Q: What does ωB97M-V/C-PCM//B3LYP-D4 give for the Si-Br cleavage reaction between the OH⁻ anion and halogen-etched silicon in aqueous media (cluster model: SiH(SiH3)2-Br) (1 M etchant, +3 explicit H2O, direct reaction, no adduct formed) (remark: this method missed its lab check; the change with temperature is unreliable; rough, as its top isn't a saddle)?
A: The per-bond log10 TST rate (rate in s⁻¹) for 1 M etchant at T = 80 °C is 5.9.

Task: estimate the DFT (LDA) result for anatase TiO2 with 1 Lu for Ti and 1 F for O in 8 formula units (lowest arrangement found, stress-free, space group Cmm2, the ideal anatase cell's axes a ≤ b) (remark: the same calculation in PBEsol on the r2SCAN+rVV10 structure missed its lab check).
Answer: optical relative permittivity parallel to a 5.82, ε^∞_bb 6.26 and optical permittivity ε∞ along c 5.67

Task: estimate the harmonic transition-state theory on r²SCAN+rVV10//rev-vdW-DF2 result for the Rh(211) surface step *Rh(acac)2 + *H → *Rh(acac) + *Hacac (Hacac: acetylacetone (enol), acac: acetylacetonate) (remark: the same calculation in rev-vdW-DF2 missed its lab check on barriers; only an estimate, as no saddle converged; the slab's lower magnetic state isn't used).
Answer: log10 of the forward rate constant in s⁻¹ at 200 °C, per site at unit coverages -6.4, log10 of the forward rate constant in s⁻¹ at 300 °C, per site at unit coverages -3.1, log10 of the forward rate constant in s⁻¹ at 400 °C, per site at unit coverages -0.7 and base-10 logarithm of the per-site reverse rate constant in s⁻¹ at 300 °C and unit coverages -1.7

Task: estimate the LAK ΔSCF on r²SCAN geometries result for an O atom (neighbours Zn at 1.93 Å (which has 4 O), In at 2.04 Å (5 O), In at 2.20 Å (6 O)) in non-crystalline In–Ga–Zn oxide with [In]:[Ga]:[Zn] = 1:2:1 (non-defective cell, melt-quench realization 1) (remark: not checked against measurements; a learned potential made the glass).
Answer: oxygen 1s core-level binding energy minus its mean value in the film without defects -0.54 eV